Computed values

| Crystal | Space group | Functional | Result |
|---|---|---|---|
| Ba4SrTe5 | R-3m | DFT-PBEsol | C13 25.03 GPa; C33 48.49 GPa; C44 27.30 GPa; Poisson's ratio (Voigt–Reuss–Hill average) 0.263; longitudinal acoustic velocity (polycrystalline average) 3.316 km s⁻¹; transverse wave speed cT in a polycrystalline solid 1.880 km s⁻¹ |
| Co3Mn4Ni | Im-3m, #229 | HISS | N(E) within ~0.2 eV of EF 0.615 states/eV per atom; spin polarization around the Fermi energy -64.98 %; largest atomic spin magnetic moment 4.139 Bohr magnetons |